When RuCoCuAl3 (#38) (+2.4% [100] uniaxial strain) is calculated with CHGNet 0.3.0 (machine-learned potential), the elastic strain energy is 1.937 meV/atom and the uniaxial normal stress (compression negative) is 1.942 GPa.

When LuYZrTa (#25) (under biaxial strain of -2.25% in the (001) plane, other dimensions fixed) is calculated with SevenNet-l3i5 (machine-learned potential), the elastic strain energy is 16.05 meV/atom and the mean in-plane normal stress in the tension-positive convention is -4.810 GPa.

We ran PBEsol on rutile CoF2 (-4.5% equibiaxial strain in (001)) (remark: doubtful) and found that its elastic strain energy is 25.37 meV/atom.

We ran r2SCAN on Mn3Ga (Pm-3n) (-0.5% uniaxial strain along [111]) (remark: doubtful) and found that its elastic strain energy is 0.197 meV/atom and its uniaxial normal stress (compression negative) is -0.710 GPa.